| Compound | Symmetry | Functional | Remark | Result |
|---|---|---|---|---|
| Tl₂Mg₂US₆ | C2/m | r2SCAN+rVV10 | - | energy above the hull (EAH) 46 meV atom⁻¹; cohesive energy per atom 4.19 eV per atom; ρ 5.42 g/cm³; formation energy with SOC -1.199 eV per atom |
| La2MgBi | P4/mmm | r2SCAN+rVV10 | - | resistivity–mean free path product along the worst axis 79.4 ×10⁻¹⁶ Ω m² |
| copper monofluorophosphate (CuPO$_3$F) | P-1, triclinic | r2SCAN meta-GGA | - | 44 component of the elastic stiffness tensor in Voigt notation 4.5 GPa; 55 component of the elastic stiffness tensor in Voigt notation 26.2 GPa; 66 component of the elastic stiffness tensor in Voigt notation 25.4 GPa; 14 component of the elastic stiffness tensor in Voigt notation -4.6 GPa; 15 component of the elastic stiffness tensor in Voigt notation 3.1 GPa; 16 component of the elastic stiffness tensor in Voigt notation -4.2 GPa |
| Cs$_3$VCl$_6$·4H$_2$O | Immm, orthorhombic | r2SCAN+U | - | average volume per atom 21 Å^3/atom |
| Hf$_3$O | R32, rhombohedral | r2SCAN meta-GGA | - | minimum Hf–O interatomic distance 2.24 Å |
| TiTa2V2B6 | Cmmm | r2SCAN meta-GGA | - | R(450 nm) 47 %; R(550 nm) 49 %; R(633 nm) 53 %; R(650 nm) 54 % |
| HfTi$_2$NiCu$_2$Al$_3$ | Amm2, orthorhombic | r2SCAN meta-GGA | - | 44 component of the elastic stiffness tensor in Voigt notation 68.1 GPa; 55 component of the elastic stiffness tensor in Voigt notation 123 GPa; 66 component of the elastic stiffness tensor in Voigt notation 111 GPa |
| Ba$_2$Ge | Pnma, orthorhombic | r2SCAN meta-GGA | - | conduction-band effective mass 0.34 m_0 |
| Li$_2$CoO$_3$ | C2/m, monoclinic | r2SCAN+U | - | T$_{CW}$ -20 K |
| Mn13Ge2 | P-1 | r2SCAN meta-GGA | metallic, and in good metals electrons carry most of the heat | bulk-to-shear modulus ratio 1.86; longitudinal wave speed c$_L$ 4.63 km s⁻¹; transverse speed of sound 2.59 km s⁻¹; average acoustic velocity 2.88 km s⁻¹; Debye characteristic temperature 349 K; minimal lattice thermal conductivity (k$_{min}$) 0.90 W/m-K |
| BaMgIrGa$_2$ | P4/mmm, tetragonal | r2SCAN meta-GGA | - | 4p orbital population per Ga atom (occupied states) 2.5; Ga 4p-band center vs. E$_F$ (occupied states) -2.90 eV |
| Mn$_2$Ti$_3$O$_8$ | C2/m, monoclinic | r2SCAN+U shifted to the HSE06 gap | - | energy at which direct absorption first reaches 1 per micrometre 3.37 eV; theoretical absorption onset relative to the band gap 0.42 eV; energy at which direct absorption first reaches 10 per micrometre 3.82 eV; direct absorption coefficient at 589 nm 0.00 per μm; theoretical maximum power conversion efficiency of a 0.5 μm thick solar cell from direct absorption 2.5 % |
| Hf$_3$AuC$_2$ | P6$_3$/mmc, hexagonal | r2SCAN meta-GGA | - | interband imaginary permittivity ε″ at 0.5 eV 34; interband imaginary permittivity ε″ at 0.75 eV 35; interband imaginary permittivity ε″ at 1 eV 27; interband imaginary permittivity ε″ at 1.25 eV 21; interband imaginary permittivity ε″ at 1.5 eV 23; interband imaginary permittivity ε″ at 2 eV 21 |
| LuGaO$_3$ | P6$_3$/mmc, hexagonal | HSE06 hybrid DFT | - | theoretical electronic band gap 4.2 eV |
| Ti4Fe3Cu | P4/mmm | r2SCAN meta-GGA | - | minimum Ti–Fe interatomic distance 2.54 Å; minimum Ti–Cu interatomic distance 2.67 Å |
| CdC$_2$O$_4$·3H$_2$O | P-1, triclinic | r2SCAN+rVV10 | - | conduction-band effective mass 8.50 m_0 |